Simulation summary

Task: estimate the rVV10 result for HfZrSe₃Te (space group P3m1, No. 156).
Answer: density 6.442 g/cm³, mean nearest-neighbor separation 2.750 angstrom, unit cell dimension a 3.856 angstrom, unit cell dimension c 12.70 angstrom and average distance from the Zr site to its 6 nearest neighbors 2.733 angstrom